Relaxed structures from a DFT study of these cases:
- a Se vacancy with added F near the interface of amorphous HfO2 on monolayer WSe2
- a Se vacancy near the interface of amorphous HfO2 on monolayer WSe2

They can include metastable forms and reference structures, such as a clean host or a free molecule. Learned potentials proposed many of the starting structures, and made any amorphous part.

A periodic cell (FH8Hf50O104Se31W16, charge -3), relaxed in HSE06+D3(BJ):
210
Lattice="13.1978 0 0 0 11.4296 0 0 0 20.1295" pbc="T T T"
Se 5.334 0.636 1.335
Se 8.769 0.657 1.381
Se 1.998 0.645 1.537
Se 0.392 3.533 1.534
Se 3.674 3.477 1.539
Se 6.939 3.456 1.488
Se 10.355 3.519 1.485
Se 5.29 6.361 1.524
Se 8.648 6.375 1.472
Se 11.982 6.37 1.548
Se 10.352 9.225 1.523
Se 7.036 9.255 1.465
Se 12 0.661 1.558
Se 2.051 6.38 1.592
Se 0.416 9.229 1.575
Se 3.643 9.314 1.581
W 7.049 11.263 2.955
W 5.205 2.35 3.122
W 8.696 2.508 3.072
W 6.99 5.404 3.103
W 10.294 5.417 3.145
W 5.351 8.329 3.113
W 8.664 8.285 3.119
W 3.736 11.332 3.128
W 2.016 2.55 3.188
W 11.95 2.577 3.189
W 0.397 5.411 3.216
W 3.693 5.378 3.196
W 2.056 8.296 3.229
W 11.961 8.27 3.202
W 0.414 11.128 3.236
W 10.307 11.141 3.15
Se 6.95 3.389 4.674
Se 6.987 9.395 4.685
Se 8.584 0.665 4.754
Se 11.925 0.667 4.846
Se 3.707 3.398 4.841
Se 10.246 3.51 4.789
Se 5.376 6.402 4.751
Se 8.613 6.368 4.77
Se 11.916 6.356 4.846
Se 10.274 9.235 4.813
Se 3.776 9.376 4.787
Se 2.12 0.686 4.877
Se 0.385 3.51 4.861
Se 2.064 6.359 4.856
Se 0.404 9.219 4.884
F 6.032 0.713 6.3
H 3.007 5.901 6.954
H 5.913 6.611 7.019
O 5.457 3.451 7.296
H 8.497 7.13 7.294
H 0.391 0.337 7.505
O 3.55 6.117 7.723
O 0.155 10.853 7.723
O 0.956 2.078 7.79
O 10.962 2.553 7.826
O 6.178 6.315 7.9
Hf 5.978 1.654 7.968
O 8.424 7.764 8.016
O 2.82 9.386 8.227
O 4.02 0.954 8.341
O 7.998 1.363 8.527
O 13.082 5.032 8.53
Hf 12.696 3.146 8.615
O 1.048 7.671 8.571
Hf 5.031 4.689 8.732
O 11.946 8.638 8.942
Hf 2.411 1.9 9.099
O 10.688 6.393 9.069
Hf 3.003 7.514 9.112
Hf 0.677 9.652 9.114
O 6.019 11.172 9.081
O 3.184 3.797 9.158
Hf 9.919 2.041 9.337
Hf 10.024 8.254 9.347
Hf 4.07 10.498 9.316
O 5.011 8.525 9.353
Hf 6.834 7.512 9.481
O 8.778 3.756 9.646
Hf 12.751 6.687 9.584
O 5.834 2.988 9.742
O 9.883 11.251 9.726
O 2.106 11.4 9.84
O 8.139 9.217 9.898
Hf 7.81 11.255 9.922
O 11.824 1.352 10.18
O 0.863 2.947 10.234
O 6.494 5.575 10.211
O 4.05 6.034 10.245
O 11.299 3.639 10.354
Hf 9.928 5.183 10.634
O 1.62 6.232 10.629
O 2.259 9.036 10.649
O 8.832 7.051 10.767
O 13.06 10.569 10.929
Hf 7.285 3.297 11.033
Hf 2.396 4.369 10.999
O 3.185 2.121 11.145
O 8.365 1.444 11.151
O 13.128 8.019 11.224
O 10.512 9.011 11.255
Hf 11.186 11.15 11.289
O 11.582 6.068 11.426
O 4.282 10.754 11.391
O 6.399 7.872 11.605
O 7.072 10.501 11.742
Hf 12.659 2.657 11.777
Hf 5.245 6.083 11.9
Hf 1.691 10.962 11.86
Hf 1.735 7.727 12.146
Hf 8.47 8.774 12.1
O 8.869 4.348 12.154
Hf 4.376 1.278 12.443
O 6.278 1.912 12.362
O 0.902 4.204 12.396
O 3.792 4.675 12.395
O 6.355 4.46 12.526
O 3.833 7.806 12.505
O 11.221 1.301 12.614
Hf 5.303 9.379 12.634
O 0.734 1.214 12.659
Hf 11.719 7.649 12.685
O 9.365 10.653 12.932
Hf 7.635 0.525 13.173
O 1.375 9.46 13.188
O 11.777 3.711 13.314
O 2.932 0.166 13.368
O 0.452 7.027 13.579
O 9.764 8.067 13.556
O 7.184 8.941 13.741
O 5.588 11.289 13.659
O 8.589 2.245 13.836
O 11.971 9.455 13.779
Hf 7.856 4.223 13.943
O 3.668 2.468 14
Hf 0.019 5.017 14.113
O 7.994 6.219 14.149
O 5.266 6.307 14.079
Hf 10.562 2.386 14.221
O 11.435 6.189 14.176
Hf 4.286 4.349 14.42
Hf 1.844 1.521 14.468
O 2.715 5.596 14.583
O 4.851 8.996 14.648
O 0.63 3.08 14.828
Hf 10.278 9.96 14.804
O 10.562 0.556 15.093
O 6.233 3.845 15.075
Hf 6.654 7.552 15.121
O 7.652 0.038 15.166
O 9.601 4.256 15.17
Hf 9.755 6.477 15.205
Hf 3.543 7.291 15.239
Hf 0.375 9.332 15.153
O 1.177 11.248 15.451
Hf 5.605 10.752 15.614
O 2.207 8.666 15.763
O 10.184 8.3 16.022
O 11.456 2.601 16.106
O 13.143 5.128 16.122
O 11.948 10.146 16.22
O 5.206 7.114 16.428
O 2.245 2.083 16.474
O 4.203 3.974 16.525
O 7.949 6.864 16.486
O 13.155 7.828 16.63
O 6.659 9.384 16.641
O 6.032 1.139 16.738
O 3.98 11.109 16.815
O 8.083 2.859 16.904
Hf 0.201 3.197 16.901
O 9.548 10.655 16.944
Hf 11.389 0.566 17.048
Hf 8.209 0.782 17.048
O 2.971 6.557 17.043
Hf 6.152 3.381 17.077
O 10.173 5.821 17.138
Hf 10.065 3.72 17.278
Hf 1.918 0.134 17.402
O 0.041 1.169 17.589
Hf 12.406 6.156 17.819
Hf 1.721 7.969 17.808
O 9.928 1.647 17.924
Hf 10.593 8.999 17.889
O 6.43 5.128 18.032
Hf 3.166 3.121 18.085
O 11.883 4.118 18.135
Hf 4.708 6.438 18.232
O 1.391 9.91 18.236
O 1.371 3.755 18.363
Hf 8.113 6.401 18.366
Hf 5.021 0.525 18.51
O 7.271 0.017 18.628
O 5.163 2.608 18.66
O 8.794 8.391 18.652
Hf 6.954 9.401 18.651
O 3.062 1.141 18.782
O 0.801 6.59 18.844
O 11.384 7.533 18.812
O 11.428 10.688 18.776
O 8.955 4.549 18.934
O 6.417 7.451 18.922
O 3.593 8.021 18.942
O 3.566 4.965 19.123
O 5.141 10.054 19.105
H 4.062 8.859 19.186
H 2.66 5.29 19.268
H 12.239 10.645 19.291
H 8.472 3.997 19.563

A periodic cell (FH8Hf50O104Se31W16, charge -4, net moment 1 μB), relaxed in HSE06+D3(BJ):
210
Lattice="13.1978 0 0 0 11.4296 0 0 0 20.1295" pbc="T T T"
Se 5.316 0.675 1.361
Se 7.005 3.526 1.385
Se 7.048 9.206 1.393
Se 8.6 0.604 1.501
Se 3.611 3.438 1.49
Se 10.341 3.48 1.491
Se 11.964 6.339 1.547
Se 5.252 6.358 1.527
Se 8.644 6.378 1.478
Se 10.316 9.21 1.55
Se 2.028 0.582 1.582
Se 11.96 0.619 1.573
Se 0.387 3.476 1.558
Se 2.014 6.347 1.591
Se 0.393 9.195 1.58
Se 3.618 9.224 1.554
W 5.375 2.547 2.996
W 8.615 2.591 3.079
W 6.982 5.38 3.084
W 10.288 5.385 3.144
W 8.603 8.281 3.142
W 5.405 8.36 3.101
W 6.795 10.983 3.05
W 3.835 11.119 3.139
W 2.037 2.504 3.202
W 11.929 2.533 3.199
W 3.643 5.3 3.171
W 0.371 5.373 3.22
W 2.03 8.248 3.235
W 11.94 8.233 3.213
W 0.383 11.079 3.241
W 10.268 11.113 3.171
Se 8.464 0.628 4.68
Se 6.956 3.45 4.717
Se 5.334 6.383 4.7
Se 2.159 0.584 4.829
Se 3.767 3.35 4.789
Se 10.23 3.484 4.793
Se 2.049 6.309 4.849
Se 8.594 6.342 4.76
Se 10.245 9.214 4.825
Se 3.776 9.255 4.835
Se 11.895 0.632 4.859
Se 0.381 3.463 4.861
Se 11.896 6.32 4.855
Se 0.383 9.183 4.89
Se 6.955 9.255 4.859
F 6.01 0.713 6.309
H 3.052 5.947 6.914
H 5.936 6.606 6.986
O 5.471 3.456 7.302
H 8.498 7.152 7.273
H 0.401 0.331 7.48
O 3.544 6.12 7.729
O 0.156 10.86 7.734
O 0.967 2.08 7.787
O 10.963 2.567 7.821
O 6.178 6.329 7.883
Hf 5.982 1.658 7.966
O 8.435 7.762 8.019
O 2.817 9.393 8.236
O 4.029 0.959 8.353
O 8 1.374 8.529
O 13.091 5.035 8.542
Hf 12.704 3.147 8.602
O 1.051 7.676 8.575
Hf 5.037 4.702 8.721
O 11.951 8.644 8.947
Hf 2.417 1.907 9.097
O 10.698 6.395 9.071
Hf 3.005 7.517 9.109
Hf 0.684 9.658 9.117
O 6.025 11.174 9.084
O 3.194 3.8 9.156
Hf 9.926 2.054 9.331
Hf 10.031 8.254 9.345
Hf 4.072 10.504 9.319
O 5.01 8.529 9.352
Hf 6.835 7.523 9.466
O 8.784 3.767 9.646
Hf 12.759 6.691 9.588
O 5.838 3.002 9.748
O 9.888 11.267 9.717
O 2.111 11.409 9.846
O 8.148 9.225 9.896
Hf 7.815 11.262 9.919
O 11.843 1.36 10.154
O 0.872 2.957 10.226
O 6.496 5.596 10.198
O 4.048 6.033 10.247
O 11.303 3.643 10.351
Hf 9.937 5.19 10.638
O 1.625 6.241 10.631
O 2.264 9.047 10.653
O 8.847 7.059 10.772
O 13.065 10.577 10.932
Hf 7.292 3.301 11.031
Hf 2.413 4.378 10.996
O 3.19 2.131 11.148
O 8.365 1.45 11.151
O 13.135 8.03 11.225
O 10.519 9.028 11.254
Hf 11.193 11.165 11.272
O 11.592 6.076 11.428
O 4.289 10.761 11.392
O 6.407 7.882 11.599
O 7.078 10.51 11.739
Hf 12.673 2.667 11.766
Hf 5.255 6.092 11.897
Hf 1.693 10.967 11.866
Hf 1.744 7.737 12.148
Hf 8.478 8.783 12.097
O 8.884 4.349 12.156
Hf 4.379 1.284 12.444
O 6.28 1.925 12.369
O 0.915 4.207 12.39
O 3.809 4.675 12.395
O 6.375 4.476 12.516
O 3.843 7.81 12.5
O 11.214 1.323 12.579
Hf 5.312 9.385 12.637
O 0.734 1.22 12.662
Hf 11.731 7.659 12.691
O 9.366 10.661 12.939
Hf 7.636 0.534 13.172
O 1.379 9.466 13.192
O 11.789 3.717 13.305
O 2.934 0.175 13.37
O 0.462 7.019 13.566
O 9.773 8.078 13.554
O 7.193 8.947 13.735
O 5.587 11.293 13.658
O 8.604 2.249 13.837
O 11.988 9.447 13.811
Hf 7.868 4.231 13.944
O 3.676 2.473 14.003
Hf 0.028 5.022 14.108
O 8.004 6.227 14.147
O 5.276 6.312 14.076
Hf 10.578 2.392 14.209
O 11.444 6.195 14.172
Hf 4.295 4.352 14.424
Hf 1.852 1.529 14.478
O 2.724 5.597 14.578
O 4.859 9.002 14.646
O 0.638 3.087 14.824
Hf 10.277 9.967 14.81
O 10.653 0.554 15.049
O 6.241 3.849 15.069
Hf 6.666 7.566 15.128
O 7.641 0.069 15.157
O 9.612 4.266 15.161
Hf 9.765 6.489 15.206
Hf 3.559 7.289 15.239
Hf 0.384 9.343 15.179
O 1.18 11.26 15.46
Hf 5.601 10.766 15.623
O 2.219 8.658 15.745
O 10.203 8.304 16.026
O 11.463 2.617 16.095
O 13.152 5.138 16.115
O 11.957 10.14 16.273
O 5.222 7.115 16.427
O 2.256 2.097 16.476
O 4.213 3.975 16.527
O 7.964 6.871 16.483
O 13.172 7.824 16.619
O 6.668 9.395 16.624
O 6.035 1.148 16.75
O 3.981 11.122 16.819
O 8.089 2.871 16.891
Hf 0.214 3.212 16.902
O 9.541 10.665 16.855
Hf 11.405 0.584 17.03
Hf 8.211 0.792 17.043
O 2.99 6.551 17.037
Hf 6.159 3.389 17.08
O 10.188 5.827 17.129
Hf 10.073 3.73 17.268
Hf 1.922 0.151 17.419
O 0.047 1.193 17.586
Hf 12.412 6.165 17.816
Hf 1.74 7.961 17.801
O 9.933 1.655 17.9
Hf 10.617 9.03 17.894
O 6.451 5.135 18.027
Hf 3.177 3.134 18.105
O 11.892 4.124 18.126
Hf 4.731 6.447 18.241
O 1.424 9.901 18.195
O 1.382 3.773 18.359
Hf 8.134 6.414 18.37
Hf 5.03 0.535 18.54
O 7.29 0.022 18.62
O 8.812 8.407 18.624
Hf 6.973 9.414 18.649
O 5.18 2.621 18.668
O 3.071 1.155 18.788
O 0.807 6.594 18.837
O 11.391 7.548 18.797
O 11.354 10.748 18.763
O 8.978 4.56 18.923
O 6.439 7.461 18.907
O 3.612 8.035 18.914
O 3.59 4.977 19.119
O 5.155 10.057 19.093
H 4.075 8.874 19.168
H 2.696 5.302 19.32
H 8.504 4.014 19.565
H 11.665 11.018 19.637
